First-principles data

formula, case, method, remark, result
amorphous 5:1:6 indium-gallium-zinc oxide, metal atom (of those within 4 Å) whose 1s level changes most at interstitial H (charge +1), r2SCAN, such values missed their lab check; a learned potential made the glass; some sites aren't minima in HSE06; some sites include a lasting rearrangement of the glass, mean absolute ⁶⁷Zn quadrupolar coupling constant C_Q over 17 sites where that atom is Zn 23.0 MHz; smallest absolute ⁶⁷Zn NQCC (C_Q) of 17 sites with Zn in that position 10.3 MHz; 17-site maximum of the magnitude of C_Q = eQV_zz/h for Zn-67 where the atom in question is Zn 34.2 MHz; 1σ spread in the magnitude of C_Q(⁶⁷Zn) across 17 Zn sites 7.0 MHz
amorphous In-Ga-Zn oxide (In:Ga:Zn = 5:1:3), metal atom (of those within 4 Å) whose 1s level changes most at interstitial H (charge +1), LAK on r2SCAN geometries, such values missed their lab check; a learned potential made the glass; some sites aren't minima in HSE06; some sites include a lasting rearrangement of the glass, mean absolute ⁶⁷Zn quadrupolar coupling constant C_Q over 8 sites where that atom is Zn 25.6 MHz; smallest absolute ⁶⁷Zn NQCC (C_Q) of 8 sites with Zn in that position 17.4 MHz; 8-site maximum of the magnitude of C_Q = eQV_zz/h for Zn-67 where the atom in question is Zn 47.0 MHz; 1σ spread in the magnitude of C_Q(⁶⁷Zn) across 8 Zn sites 11.0 MHz
amorphous 3:1:1 indium-gallium-zinc oxide, nearest metal to an H on metal at interstitial H (charge -1), r2SCAN, such values missed their lab check; a learned potential made the glass; some sites include a lasting rearrangement of the glass; most sites probably have a lower form, "mean absolute ⁶⁷Zn quadrupolar coupling constant C_Q over 11 sites where that atom is Zn 16.3 MHz; smallest absolute ⁶⁷Zn NQCC (C_Q) of 11 sites with Zn in that position 9.6 MHz; 11-site maximum of the magnitude of C_Q = eQV_zz/h for Zn-67 where the atom in question is Zn 23.7 MHz; 1σ spread in the magnitude of C_Q(⁶⁷Zn) across 11 Zn sites 4.9 MHz; ⁶⁷Zn NQCC magnitude abs(C_Q), averaged over the 7 sites where it is bonded to 3 O and 1 H 15.8 MHz; ⁶⁷Zn NQCC magnitude abs(C_Q), averaged over the 4 sites where it is bonded to 4 O and 1 H 17.3 MHz"
amorphous ternary oxide containing indium and zinc in a mole ratio of 1 to 5, metal with a share of the trapped electrons at an O vacancy (charge 0), HSE06 on r2SCAN geometries, such values missed their lab check; a learned potential made the glass; some sites may ionize in a larger cell; some sites include a lasting rearrangement of the glass, mean absolute ⁶⁷Zn quadrupolar coupling constant C_Q over 29 sites where that atom is Zn 21.8 MHz; smallest absolute ⁶⁷Zn NQCC (C_Q) of 29 sites with Zn in that position 9.6 MHz; 29-site maximum of the magnitude of C_Q = eQV_zz/h for Zn-67 where the atom in question is Zn 55.3 MHz; 1σ spread in the magnitude of C_Q(⁶⁷Zn) across 29 Zn sites 12.2 MHz; mean absolute value of C_Q(Zn-67) over the 4 sites bonded to 2 O 43.2 MHz; mean absolute value of C_Q(Zn-67) over the 25 sites bonded to 3 O 18.4 MHz